* F-43m YNiSb(100)/P4mm BaTiO3(100) heterointerface: r²SCAN+rVV10 with HSE06 band edges valence band step from BaTiO3 to YNiSb 3.28 eV, conduction band step from BaTiO3 to YNiSb 0.394 eV
* P-4m2 Ga2AsP(100) [zincblende (110)] on Pnma SrSnO3(001): r²SCAN+rVV10 W_sep 1.46 J m-2, minimum atom–atom distance between film and substrate 1.95 Å, interface dipole barrier 1.45 eV